Simulation summary

With r2SCAN+rVV10, we obtain for Nd2InNbO7 in Imma a bulk modulus of 177 GPa.
With AMSET without the carriers' screening of phonons (r2SCAN's bands fitted to HSE06's, with spin-orbit coupling), we obtain for AsGeSe in Pnna, #52 a thermoelectric power from AMSET for 10¹⁹ holes/cm³ at 600 K of 532 μV K⁻¹ and a polar optical phonon scattering rate of holes in the pure crystal at 600 K of 156.7 per ps.
With a photodiode's simulation (drift-diffusion, with HSE06's gap and carriers and r2SCAN+rVV10's spectrum), we obtain for In$_{2}$Se$_{3}$TeZn in P2/m, #10 (remark: for evenly absorbed light, since the calculation absorbs none) a photodetector bandwidth of 6.29 GHz and a saturation current density J$_{sat}$ of 1046.3 A/cm².
With r2SCAN+rVV10, we obtain for ordered Ba$_{0.8}$Sr$_{0.2}$O in R-3m, #166 an E$_{form}$ of -2.86 eV per atom.